Computed values

* Bi single atom + V_S(top) in free-standing 1H-WS2 monolayer: rev-vdW-DF2 on r²SCAN+rVV10 geometries (remark: not checked against measurements) barrier to pass through the sheet from where it lands (from above) 9.24 eV, barrier to pass through the sheet from where it lands (from below) 6.76 eV
* single sodium adatom on suspended monolayer HfSe2 (1T polytype) without defects: HSE06+rVV10 on r²SCAN+rVV10 geometries (remark: not checked against measurements; may not be converged) barrier to pass through the sheet from where it lands 4.62 eV
* Zr adatom on free-standing 1L 1H-WS2 with one V_W point defect: r²SCAN+rVV10 (remark: not checked against measurements; the atom falls into the opening, which then holds it; leaving the opening costs more) barrier to pass through the sheet from where it lands 0.00 eV
* one Hf adatom on free-standing monolayer 1H-MoS2 with a 21.8° pentagon/heptagon tilt grain boundary (Mo-Mo bonded): rev-vdW-DF2 on r²SCAN+rVV10 geometries (remark: not checked against measurements; leaving the opening costs more) barrier to pass through the sheet from where it lands 1.67 eV
* single Ni atom on free-standing 1L 1H-MoS2 with one S vacancy in the upper face at ε = +4% (biaxial tension): RPBE on r²SCAN+rVV10 geometries (remark: not checked against measurements; assumes that the spin changes freely) barrier to pass through the sheet from where it lands (from above) 2.70 eV, barrier to pass through the sheet from where it lands (from below) 1.71 eV
* one Zr atom on free-standing graphene with a V1 defect (single C vacancy): HSE06+rVV10 on r²SCAN+rVV10 geometries (remark: not checked against measurements; leaving the opening costs more) barrier to pass through the sheet from where it lands 5.19 eV
* one Y atom on free-standing monolayer 1H-MoS2 with two neighbouring empty S columns: rev-vdW-DF2 on r²SCAN+rVV10 geometries (remark: not checked against measurements; leaving the opening costs more) barrier to pass through the sheet from where it lands 3.11 eV
* single Zn adatom on freestanding single-layer h-BN with an B-centred tetravacancy (central B and its three neighbours removed): r²SCAN+rVV10 (remark: not checked against measurements) barrier to pass through the sheet from where it lands 1.85 eV
* one Co atom on free-standing monolayer 1T-TiS2 with two S vacancies, one in each face and as close as they can be: r²SCAN+rVV10 (remark: not checked against measurements; the empty opening is metastable) barrier to pass through the sheet from where it lands 1.32 eV, barrier to pass through the sheet from its deepest site 1.34 eV
* one Na atom on free-standing monolayer 1H-MoS2 with one S vacancy in the upper face: RPBE on r²SCAN+rVV10 geometries (remark: not checked against measurements) barrier to pass through the sheet from where it lands (from above) 7.69 eV, barrier to pass through the sheet from where it lands (from below) 7.35 eV
* one Ru atom on free-standing monolayer 1H-WSe2 with two neighbouring Se vacancies in the upper face: HSE06+rVV10 on r²SCAN+rVV10 geometries (remark: not checked against measurements) barrier to pass through the sheet from where it lands (from above) 3.76 eV, barrier to pass through the sheet from where it lands (from below) 0.82 eV
* Mg adatom on a free-standing 1T-ZrS2 monolayer with a nearest-neighbour S divacancy across the layer, one vacancy in the top and one in the bottom face: HSE06+rVV10 on r²SCAN+rVV10 geometries (remark: not checked against measurements; the empty opening is metastable) barrier to pass through the sheet from where it lands 1.37 eV
* single W atom on free-standing ML 1H-TaS2 with one empty S column: rev-vdW-DF2 (remark: not checked against measurements) barrier to pass through the sheet from where it lands 2.31 eV
* single Re adatom on freestanding single-layer h-BN with an B-centred tetravacancy (central B and its three neighbours removed): HSE06+rVV10 on r²SCAN+rVV10 geometries (remark: not checked against measurements; the path didn't fully converge; leaving the opening costs more; this method shows no barrier at that structure) barrier to pass through the sheet from where it lands -0.03 eV
* pristine monolayer hexagonal BN (h-BN), free-standing, with a single cadmium atom on it: r²SCAN+rVV10 (remark: not checked against measurements) barrier to pass through the sheet from where it lands 10.56 eV
* one Hf atom on a suspended graphene membrane with two adjacent carbon atoms missing: RPBE on r²SCAN+rVV10 geometries (remark: not checked against measurements; leaving the opening costs more) barrier to pass through the sheet from where it lands 1.98 eV